At the r2SCAN meta-GGA level, PdAu$_6$Zn$_8$ (R$\bar{3}$, No. 148) shows a per-atom electron population of the occupied Pd(4d) states of 9.6, a centroid of the occupied Pd 4d PDOS (E$_F$ = 0) of -2.41 eV, a per-atom electron population of the occupied Au(5d) states of 9.8, a centroid of the occupied Au 5d PDOS (E$_F$ = 0) of -5.06 eV, a per-atom electron population of the occupied Zn(3d) states of 10 and a centroid of the occupied Zn 3d PDOS (E$_F$ = 0) of -7.50 eV.
At the r2SCAN+rVV10 level, C16H24Mn2N2O10 (P-1) shows a per-atom electron population of the occupied C(2p) states of 2.5, a C 2p-band center vs. VBM (occupied states) of -6.82 eV, a per-atom electron population of the occupied O(2p) states of 4.7 and an O 2p-band center vs. VBM (occupied states) of -5.10 eV.
According to r2SCAN meta-GGA, YHfSn (P4/nmm, No. 129) has a per-atom electron population of the occupied Sn(5p) states of 3.2 and a centroid of the occupied Sn 5p PDOS (E$_F$ = 0) of -2.32 eV.
At the r2SCAN meta-GGA level, Ta$_2$PdPt (Cmmm, No. 65) shows a per-atom electron population of the occupied Ta(5d) states of 4.0, a centroid of the occupied Ta 5d PDOS (E$_F$ = 0) of -2.58 eV, a per-atom electron population of the occupied Pd(4d) states of 9.1, a centroid of the occupied Pd 4d PDOS (E$_F$ = 0) of -3.97 eV, a per-atom electron population of the occupied Pt(5d) states of 8.8 and a centroid of the occupied Pt 5d PDOS (E$_F$ = 0) of -4.36 eV.
According to r2SCAN meta-GGA, Na$_3$LiZn$_2$H$_8$ (P$\bar{3}$m1, No. 164) has a per-atom electron population of the occupied Zn(3d) states of 10, a Zn 3d-band center vs. VBM (occupied states) of -5.41 eV, a per-atom electron population of the occupied H(1s) states of 1.6 and a H 1s-band center vs. VBM (occupied states) of -2.09 eV.
According to r2SCAN+rVV10, ZrCl2 (P-1) has a per-atom electron population of the occupied Zr(4d) states of 2.8, a Zr 4d-band center vs. VBM (occupied states) of -2.29 eV, a per-atom electron population of the occupied Cl(3p) states of 5.4 and a Cl 3p-band center vs. VBM (occupied states) of -4.87 eV.
At the r2SCAN meta-GGA level, Tl2CdZnF6 (P4/mmm) shows a per-atom electron population of the occupied Tl(6s) states of 1.9, a Tl 6s-band center vs. VBM (occupied states) of -1.94 eV, a per-atom electron population of the occupied Tl(6p) states of 0.5, a Tl 6p-band center vs. VBM (occupied states) of -2.92 eV, a per-atom electron population of the occupied Cd(4d) states of 9.9 and a Cd 4d-band center vs. VBM (occupied states) of -5.46 eV.
At the r2SCAN+U level, Ba$_8$CoTi$_3$Si$_8$O$_{32}$ (P4, No. 75) shows a per-atom electron population of the occupied Ba(5p) states of 5.9, a Ba 5p-band center vs. VBM (occupied states) of -10.21 eV, a per-atom electron population of the occupied Co(3d) states of 6.7, a Co 3d-band center vs. VBM (occupied states) of -4.85 eV, a per-atom electron population of the occupied Ti(3d) states of 2.0 and a Ti 3d-band center vs. VBM (occupied states) of -2.54 eV.
At the r2SCAN meta-GGA level, PbHgTeO$_6$ (P$\bar{3}$1c, No. 163) shows a per-atom electron population of the occupied Pb(6s) states of 0.9, a Pb 6s-band center vs. VBM (occupied states) of -7.16 eV, a per-atom electron population of the occupied Pb(6p) states of 0.9, a Pb 6p-band center vs. VBM (occupied states) of -3.65 eV, a per-atom electron population of the occupied Hg(5d) states of 9.9 and a Hg 5d-band center vs. VBM (occupied states) of -4.43 eV.
According to r2SCAN meta-GGA, Zn$_2$GaAl$_8$ (C2/m, No. 12) has a per-atom electron population of the occupied Al(3p) states of 2.2 and a centroid of the occupied Al 3p PDOS (E$_F$ = 0) of -4.56 eV.
According to r2SCAN meta-GGA, Y$_3$AgGa$_{12}$ (P4/mmm, No. 123) has a per-atom electron population of the occupied Y(4d) states of 2.4, a centroid of the occupied Y 4d PDOS (E$_F$ = 0) of -2.66 eV, a per-atom electron population of the occupied Ag(4d) states of 9.7, a centroid of the occupied Ag 4d PDOS (E$_F$ = 0) of -5.52 eV, a per-atom electron population of the occupied Ga(4s) states of 1.1 and a centroid of the occupied Ga 4s PDOS (E$_F$ = 0) of -6.01 eV.
According to r2SCAN meta-GGA, Ca$_3$SiN$_3$H (C2/c, No. 15) has a per-atom electron population of the occupied Si(3p) states of 1.1, a Si 3p-band center vs. VBM (occupied states) of -3.84 eV, a per-atom electron population of the occupied N(2p) states of 4.7, a N 2p-band center vs. VBM (occupied states) of -1.82 eV, a per-atom electron population of the occupied H(1s) states of 1.6 and a H 1s-band center vs. VBM (occupied states) of -2.95 eV.